Computed values

Formula	Symmetry	System	Functional	Remark	Result
α-quartz SiO2	P3221	interstitial H, in the lowest form on its migration path	r2SCAN	a rival form or path lies close; not checked against measurements	trace of the relaxation volume tensor for q = -1, EF at the VBM 16.4 Å3; charge-state -1 relaxation volume, Fermi level pinned to the conduction band edge 1.5 Å3
amorphous indium gallium zinc oxide with an atomic ratio of In:Ga:Zn = 4:2:3	-	H atom (neighbours Zn at 1.70 Å (which has 4 O), Zn at 1.71 Å (3 O); nearest O at 2.77 and 2.99 Å) at an O vacancy holding one H (charge +1; as H on metal; the missing O was bonded to 1 In, 1 Ga and 2 Zn; nearest metals Zn at 1.9 Å, Zn at 2.0 Å, Ga at 2.9 Å, Ga at 3.0 Å and In at 3.7 Å)	r2SCAN	such values missed their lab check, which had only other elements; a learned potential made the glass; includes a lasting rearrangement of the glass	²H NMR quadrupolar coupling parameter C_Q -0.039 MHz; quadrupolar asymmetry parameter ηQ 0.72
gas-phase ion-pair formation e⁻ + Sn(OH)(OiPr) → Sn(OH)⁻ + OiPr⁺ (rearranged) + e⁻	-	-	PBE0-D3(BJ)//ωB97X-D3(BJ)	not checked against measurements	0 K thermochemical threshold energy 8.19 eV
two-atom system of uncharged Ga and Mo in free space	-	lowest electronic state found, the interaction energy over the bare nuclei's repulsion	scalar-relativistic r2SCAN	not checked against measurements	screening function φ(2.2 Å) -7.11e-05; screening function φ(2.4 Å) -0.000129
Si–C bond cleavage by aqueous HF2⁻ in the low-k organosilicate cluster model SiF3-CH3	-	4 further explicit waters, etchant at 1 mol/L, associative path	ωB97M-V/SMD//B3LYP-D4	this method missed its lab check	Eel(reactant complex) − Eel(separated reactants) -17.8 kJ/mol; electronic energy of the Si–F bond-forming first transition state with respect to the separated reactants -19.4 kJ/mol; electronic energy of adduct IM1 with respect to the separated reactants -57.5 kJ/mol; electronic energy of the second transition state relative to the separated reactants (Si-F forms and H transfer) -30.8 kJ/mol; INT2 (adduct) electronic energy relative to infinitely separated reactants -44.8 kJ/mol; electronic energy of the third transition state relative to the separated reactants (Si-C breaks and 3 H transfers) 46.5 kJ/mol
dissociation of CuHF into CuH and F in the gas phase	-	-	r2SCAN-D4//ωB97X-D3(BJ)	not checked against measurements	0 K bond dissociation energy 3.52 eV
(Sr, Ti)-codoped w-GaN with Sr on 8.33% and Ti on 8.33% of cation sites	-	stress-free, one quasi-random Ga40Sr4Ti4N48 cell	LDA	not checked against measurements	kt2 (electromechanical coupling) 2.2 %
an isolated pair of neutral Zr and Te atoms	-	lowest electronic state found, head-on collision, by centre-of-mass energy	scalar-relativistic PBE0	not checked against measurements	r_min at 1 eV 1.985 Å; r_min at 3 eV 1.920 Å; r_min at 10 eV 1.769 Å; r_min at 30 eV 1.543 Å; r_min at 100 eV 1.238 Å; r_min at 300 eV 0.957 Å
gaseous WFCl	-	name: chlorofluorotungsten	ωB97M-V//ωB97X-D3(BJ)	a ground state's spin is unsure	quintet-state electronic energy with respect to the triplet state 0.15 eV
zb-AlN:Ca,Ge with Ca on 8.33% and Ge on 8.33% of cation sites	-	stress-free, one quasi-random Al40Ca4Ge4N48 cell	LDA	not checked against measurements	a lattice parameter 4.412 Å
RuCpEt(CO)2 adsorbed on bare Co(0001)	-	coverage 0.68 per nm², intact	r2SCAN+rVV10	the program warned about an electronic state	net Bader charge of the adsorbate -1.02 e; Δφ upon adsorption -0.90 eV; absolute Hirshfeld spin moment of the adsorbate 0.26 μB
amorphous indium gallium zinc oxide with an atomic ratio of In:Ga:Zn = 2:3:1	-	Ga atom (neighbours O at 1.86, 1.91, 1.93 and 2.16 Å; nearest metal Ga at 2.96 Å; 1.78 Å from the defect) with the most spin in its sphere at an O vacancy (charge +1; the missing O was bonded to 1 In, 2 Ga and 1 Zn; nearest metals Ga at 1.8 Å, Ga at 2.3 Å, In at 2.3 Å, Zn at 2.8 Å and Ga at 3.4 Å)	r2SCAN	not checked against measurements; a learned potential made the glass; this method's Ga and In couplings were 30 to 70% too small in two measured radicals; the isotropic part lacks core polarization; this form is never the stable one in HSE06	⁶⁹Ga isotropic hyperfine coupling constant 1574 MHz; smallest-magnitude ⁶⁹Ga A-tensor principal value 1514 MHz; intermediate-magnitude principal value of the ⁶⁹Ga hyperfine tensor 1515 MHz; largest-magnitude principal value of the ⁶⁹Ga hyperfine tensor 1693 MHz
amorphous form of InGaZnO4	-	O atom (bonded to 2 Ga and 1 Zn; 3.04 Å from the defect) at an O vacancy (charge +2; the missing O was bonded to 1 In, 1 Ga and 1 Zn; nearest metals Ga at 2.1 Å, Zn at 2.1 Å, In at 2.5 Å, Ga at 3.0 Å and Zn at 3.4 Å)	LAK on r2SCAN geometries	such values missed their lab check; a learned potential made the glass	nuclear quadrupole coupling constant C_Q of ¹⁷O 4.64 MHz
Ti at the coincidence interface of Ru(0001) with Ti(0001)	-	one solute atom per 1.01 nm², matched at 16:13 surface cells, rotated by 13.9°, Ti strained by 2.2% and 2.2%	r2SCAN	this method missed its lab check; an idealized interface, with no sites tried inside the Ti; the conductor would break within itself first	Rice-Wang change in work of separation per solute atom, solute on the Ru fracture surface (negative if embrittling) -0.38 eV; solute-induced change in work of separation, with the solute on the Ru side after fracture -0.06 J m-2
F⁻ attack on a Ge(SiH3)2F-SiH3 cluster representing SiGe with Ge–Si bond rupture in aqueous medium	-	3 further explicit waters, etchant at 1 mol/L, direct path with no adduct	LC-ωPBE-D3(BJ)/SMD//B3LYP-D4	this method missed its lab check	free energy of the pre-reaction complex with respect to the isolated reactants at 25 °C 26.6 kJ/mol; Gibbs energy of the transition state relative to the separated reactants (Ge-F forms, Ge-O forms, Ge-Si breaks and H transfer, 25 °C) 163.1 kJ/mol; Gibbs energy ΔG of the post-reactive complex relative to the reactants at infinite separation (25 °C) 16.4 kJ/mol
MFM capacitor at V = 0 (film: Pca21 Hf0.5Zr0.5O2 (001), both electrodes: Mo (110))	-	8 cation planes thick, ordered alloy, bcc Mo strained to fit the film, abrupt single-domain model, polarization counted from cubic fluorite, with 1/2 O removed and 1/2 F added for each outermost cation at its top interface, polarized away from the top interface, at the interface that the polarization points away from	r2SCAN+rVV10	not checked against measurements	interlayer spacing between the last cation layer of the film and the first electrode layer 2.89 Å; out-of-plane buckling of the electrode's atomic layer adjacent to the film 0.36 Å; net Bader charge on the half of the electrode adjacent to the interface 1.47 e/nm²; average atoms-in-molecules (AIM) charge q(F) of the film's outermost fluorine -0.80 e; average atoms-in-molecules (AIM) charge q(O) of the film's outermost oxygen -1.26 e; signed distance from the film's outermost cation plane to its outermost fluorine atom (outward positive) 1.11 Å
β-gallia	-	defect pair of a missing O atom and Mg at the Ga position, charge +1, on the O site with 4 Ga at 1.87 to 2.08 Å and the Ga site with 6 O at 1.94 to 2.08 Å, atom: Ga with 5 O at 1.86 to 2.05 Å, 2.3 Å from the defect	PBEsol ΔSCF on r2SCAN geometries	such values missed their lab check, which had only other elements	Ga 2p BE shift referenced to the same crystallographic site in the pristine host 0.65 eV; Ga 2p core-level binding energy shift relative to the average over Ga sites in the perfect crystal 0.58 eV
single Rh adatom at an A-type step on Rh(111) with Sb in every other edge site	-	-	transition-state theory on RPBE with PBEsol's prefactor	the same calculation in r2SCAN+rVV10 missed its lab check on barriers; the adatom is metastable, as it's lower once it enters or rearranges the surface; the added element's arrangement is assumed	downhill hop rate across the step edge, per path, 25 °C 0.38 s⁻¹; downhill hop rate across the step edge, per path, 100 °C 140 s⁻¹; downhill hop rate across the step edge, per path, 250 °C 130000 s⁻¹; downhill hop rate across the step edge, per path, 400 °C 5.5e+06 s⁻¹
bare, unpassivated (-111) surface of the monoclinic polymorph of ZrO2	-	Si atom (in C3H9Si; bonded to 3 C, and to O of the surface) of reacted SiMe3Cl (split into C3H9Si (on O) and Cl (on Zr)), coverage 0.75 per nm²	HSE06 ΔSCF on r2SCAN+rVV10 geometries	not checked against measurements; other products may be lower	Si 2p3/2 CLS (ref.: Si bonded to 3 C and 1 Cl in gas-phase TMSCl) -1.02 eV
gaseous Mo(NMe2)2⁺	-	quartet, cation of: bis(dimethylamido)molybdenum	ωB97M-V//ωB97X-D3(BJ)	the doublet is spin-contaminated, so the true gap may differ much	change in electronic energy from quartet to doublet 0.51 eV
the reaction C2H4* → 2 CH2* on Si-terminated ZrSi2(021) (axes c < a < b)	-	-	harmonic transition-state theory on optB88-vdW//rev-vdW-DF2	the same calculation in rev-vdW-DF2 missed its lab check on barriers	log10(k1/s⁻¹), forward step, T = 200 °C 6.1; log10(k1/s⁻¹), forward step, T = 300 °C 7.3; log10(k1/s⁻¹), forward step, T = 400 °C 8.2; log10 of the reverse reaction rate per site in s⁻¹ at unit coverages and 300 °C 4.5; log10 of the reactive sticking coefficient at 300 °C -0.2
gaseous Y(MeCp)	-	name: (methylcyclopentadienyl)yttrium	ωB97M-V//ωB97X-D3(BJ)	a ground state's spin is unsure	cation relaxation energy (E_relaxed − E_neutral geometry) -0.05 eV; negative-ion energy change on relaxing from the neutral's geometry -0.02 eV
bare Si(100)-p(2×2) surface with asymmetric dimers	-	one impact of a neutral 25 eV Ar atom, incident along the normal, on a line that passes 1.79 Å from Si at the top and 0.84 Å from Si 1.4 Å below the top, slab at 0 K, at the moment of the greatest force on the projectile	r2SCAN	not checked against measurements; one trajectory, not a mean	potential energy U, with U = 0 for the slab at rest and the projectile infinitely far away 8.86 eV
amorphous indium gallium zinc oxide with an atomic ratio of In:Ga:Zn = 1:3:6	-	O atom (bonded to 2 Ga and 2 Zn; 3.07 Å from the defect) at an O vacancy holding one H (charge -1; as H on metal; the missing O was bonded to 1 In, 2 Ga and 1 Zn; nearest metals Ga at 1.7 Å, Ga at 1.7 Å, Zn at 1.9 Å, In at 2.6 Å and Ga at 3.2 Å)	LAK on r2SCAN geometries	such values missed their lab check; a learned potential made the glass; metals trap two of the electrons, and in HSE06 such forms are almost never as stable as charge +1	nuclear quadrupole coupling constant C_Q of ¹⁷O 2.57 MHz
free-standing (001) slab of polar orthorhombic (Pca21) HfO2 with 6 cation layers	-	polar axis c, 1×2 cell, with 2 × (OH⁻ added on the positive face and H⁺ added on the negative face), doped with 1 Ta for Hf and 1 N for O per 52 Å² cell, dopants in the middle layers	r2SCAN+rVV10	not checked against measurements; sensitive to the arrangement of H; its sign can depend on which middle layer the dopants took	change in the vacuum level difference across the slab relative to the undoped slab (positively polarised face minus negatively polarised face) -0.12 eV
clean Ru(0001)	-	C atom (bonded to 2 H, C and S) of intact adsorbed HexSH, coverage 0.99 per nm²	PBEsol ΔSCF on r2SCAN+rVV10 geometries	its lab check passed, but had no case like this; at best metastable, as a reacted form is lower	C 1s XPS peak position on a Fermi-referenced binding-energy scale calibrated with one measured line 284.92 eV
the gas-phase dissociative ionization e⁻ + SiH2I2 → SiHI2⁺ + H + 2 e⁻	-	-	r2SCAN-D4//ωB97X-D3(BJ)	not checked against measurements	0 K thermochemical threshold energy 10.94 eV
gallium mononitride	-	defect pair of a H interstitial and a missing N atom, charge +2, C3v symmetry	HSE06 at r2SCAN's lattice	the H fills the vacancy	average H–Ga bond length (3 bonds of the defect H, 72-site supercell, single k-point) 2.100 Å
single Ru adatom on the Al-terminated surface of the CsCl-type RuAl(100) slab	-	ideal cut, lowest-energy termination	r2SCAN	not checked against measurements; uses lower magnetic states in which it wasn't relaxed	Vineyard pre-exponential factor 1.5 THz; magnitude of the imaginary frequency at the saddle point 2.7 THz
reaction Ni(dmap)2* + H* → Ni(dmap)* + Hdmap* on Ni(111)	-	Hdmap: 1-dimethylamino-2-propanol, dmap: 1-dimethylamino-2-propoxide	rev-vdW-DF2	this method missed its lab check; the saddle is only one stage's, and another may be higher; DFT didn't follow the whole path	energy barrier measured from the isolated adsorbed reactants 0.95 eV
the reaction CH2NCH* → CH2N* + CH* on Si-terminated tetragonal MoSi2(112)	-	-	r2SCAN+rVV10//rev-vdW-DF2	the same calculation in rev-vdW-DF2 missed its lab check; the surface itself rearranges	forward activation barrier from the adsorbed reactant 1.47 eV
a-Si3N4 slab terminated by NH2 (4.3 nm⁻²) and NH (4.3 nm⁻²)	-	H2O adsorbed on a full inhibitor layer of trichloro(propyl)silane (bound by Si(nPr)Cl3 + H* → SiC3H7Cl2* + HCl; 2.6 per nm²), 1.16 nm² cell	HSE06-D3(BJ)//r2SCAN+rVV10	r2SCAN+rVV10 missed its lab check on layers' densities and losses; one patch of a glass that a learned potential made; the slab has a lower form	energy of molecular adsorption, with negative values meaning bound -0.31 eV